r²SCAN predicts that RuNiCu2 [R3m] has an E_f of 0.15 eV atom⁻¹.
PBEsol gives the neutral V(Na) defect in NaHSe [Ama2] (cell size N_atoms = 24) a net spin magnetic moment per cell of 0.999 μ_B and a maximum site-projected spin moment of 0.038 μ_B.
r2SCAN+SOC predicts that a (010) slab of Ca2PdAu [P2_1/m] (6.7 Å thin film) has a WF of 3.18 eV.
LDA gives LaCo2Zn5 [Immm] a density of states within about 0.4 eV of the Fermi energy of 0.654 states/eV per atom.
LDA gives the Pb(Ba) defect in BaScAuSe3 [Cmcm] (on 1 of 6 sublattice sites) a calculated largest gap near E_F of 0.756 eV and a calculated electronic gap between occupied and empty levels of 0.756 eV.
HSE06 gives a (110) slab of Ta3Ru4Al [P4/mmm] (4.3 Å thin film) a calculated E_g of 0.00 eV.
SOGGA predicts that the Si(O) defect (4-fold site) in antiferrodistortive SrTiO3 (on 1 of 24 sublattice sites) has a net spin magnetic moment per cell of 1.999 μ_B and a maximum site-projected spin moment of 0.441 μ_B.
PBEsol predicts that a neutral C interstitial in WCrCo2 [P4/mmm] (32-atom cell) has a density of states within about 0.4 eV of the Fermi energy of 0.921 states/eV per atom.
PET-OMat-S (machine-learned potential) predicts that a (010) slab of Ga4AlP3Sb2 [Cm] (4.0 Å thin film) has a surface formation energy of 0.46 J m⁻².
PBEsol predicts that a (11-20) slab of MgZnGa [P-6m2] (13.0 Å thin film) has a surface formation energy of 0.92 J m⁻².
PBEsol predicts that a (100) slab of WRhPtNi [I-4m2] (7.6 Å thin film) has a WF of 5.13 eV.
r²SCAN predicts that the Bi(In) defect in In2AlTe4 [I-42m] (on 1 of 8 sublattice sites) (remark: doubtful: it relaxed to a cell whose proportions differ from the given one's by over 8%) has a density of states within about 0.4 eV of the Fermi energy of 0.288 states/eV per atom.
PBEsol predicts that the Pd(Fe) defect (next to 8 Fe) in D03 Fe3Si (with 8.33% palladium) has a density of states within about 0.4 eV of the Fermi energy of 0.956 states/eV per atom, a spin polarization near the Fermi level of 8.03 %, a net spin magnetic moment per cell of 17.35 μ_B and a maximum site-projected spin moment of 2.486 μ_B.
r²SCAN predicts that CuP3O8 [C2/m] has an average volume per atom of 12.1 A^3/atom.
r²SCAN predicts that Ta4Pd [Fmmm] has a density of states within about 0.2 eV of the Fermi energy of 0.956 states/eV per atom.
r²SCAN gives the neutral V(Y) defect in Y3Ir2In4 [P-6] (supercell size: 27 atoms, reference: pure elements) a defect formation energy of 3.60 eV.
r²SCAN gives the P(Si) defect (site 5 of 6) in SnGe3Si3 [Cm] (on 1 of 18 sublattice sites) a lattice constant a of 7.003 Å, a lattice constant b of 4.038 Å, a c-axis lattice parameter of 23.07 Å, a ⟨d⟩ from the doped site to its 4 NNs of 2.454 Å and a relative change in volume per atom of 0.251 %.
PBEsol gives a (010) slab of PdNiGeSi [Pmc2_1] (11.8 Å thin film) a WF of 4.35 eV.
HSE06 predicts that YCu3Al2 [Cmcm] has a density of states within about 0.4 eV of the Fermi energy of 0.326 states/eV per atom.
r2SCAN+D4 gives In substituting for Au in YbAu4 [C2/m] (1 in 24) (remark: doubtful: the average over energy may be far from the value at the Fermi level itself, and can even change the other way) a density of states within about 0.4 eV of the Fermi energy of 3.010 states/eV per atom.
WC gives the neutral Sn(In) defect in InNiSn [F-43m] (cell size N_atoms = 24) a density of states within about 0.4 eV of the Fermi energy of 0.390 states/eV per atom.
PBEsol gives a nanosheet of Hf2ZrS4Se2 an E_vac − E_CBM of 5.20 eV.
r²SCAN gives the Cl(S) defect in Cd4SSe3 [Pmm2] (on 1 of 4 sublattice sites) a lattice constant a of 4.329 Å, a lattice constant b of 8.646 Å, a c-axis lattice parameter of 6.091 Å, a ⟨d⟩ from the doped site to its 4 NNs of 2.814 Å and a relative change in volume per atom of 2.026 %.
HISS predicts that In2Ga2STe5 [Cm] has a calculated minimum direct band gap of 1.016 eV.